DFT results

* PdSr2TeO6 (I4/m, No. 87): GGA-PBE CBM effective mass 1.21 mₑ
* MoSSe, sheet, +0.8% uniaxial strain in its plane, at right angles to a shortest lattice vector: GFN1-xTB (tight binding) CBM effective mass 0.56 mₑ
* zirconium tetrachloride (ZrCl4) (P2/c, No. 13): PBE+D3(BJ) (remark: doubtful) CBM effective mass 3.20 mₑ
* ZnTl2SiS4 (C2/m, No. 12): GGA-PBE CBM effective mass 0.41 mₑ
* Ge4SSe3 (Pm), +1% biaxial strain in the (001) plane: GLLB-SC CBM effective mass 0.28 mₑ
* titanium orthosilicate (TiSiO4) (Cmmm, No. 65): GGA-PBE CBM effective mass 0.83 mₑ
* Si4SSe7 (C2, No. 5): GGA-PBE CBM effective mass 0.55 mₑ
* AlGaO3 (Cm, No. 8): GGA-PBE CBM effective mass 0.31 mₑ